DFT results

With r2SCAN+rVV10, we obtain for Ra2GeS4 [Pnma] a heat of formation of -1.68 eV atom⁻¹.
With r2SCAN, we obtain for the YMn2GeC (110) surface [Cmcm, orthorhombic] a surface energy of 1.90 J/m2.
Calculations on the Ca2NI (0001) surface [R-3m, rhombohedral] with r2SCAN+rVV10 (remark: may be polar) yield a surface energy of 1.25 J/m2.
Calculations on CaCu3Co4O12 [Im-3, cubic] with r2SCAN yield a calculated VBM–CBM gap of 0.00 eV.
With r2SCAN, we obtain for the cubic CaZrF6 (100) surface a surface energy of 0.34 J/m2.
With HSE06, we obtain for Ag2AlBS4 [I-4, tetragonal] a calculated VBM–CBM gap of 3.23 eV.
Calculations on Sr2BN2F [Pnma, orthorhombic] with r2SCAN yield a bulk modulus B of 73 GPa.
Calculations on ZnBeO2 [I-42d, tetragonal] with r2SCAN yield a mass per unit volume of 4.93 g/cc, a formation energy ΔE_cp relative to the most competing phases of 43 meV/atom and a cohesive energy of the solid of 5.00 eV atom⁻¹.
Calculations on fluorite-type PtGa2 with r2SCAN yield a ΔE (rutile) of 175 meV/atom.
With r2SCAN, we obtain for the Mn2FeSi (110) surface [F-43m, cubic] an electron work function of 4.74 eV.
Calculations on ZrCu2P2 [P-3m1] with r2SCAN yield a heat of formation of -0.78 eV atom⁻¹.
Experiment gives TaSi2 (P6222) a work function of 4.71 eV (298 K). Calculations on the hexagonal TaSi2 (10-12) surface with r2SCAN yield an electron work function of 4.87 eV.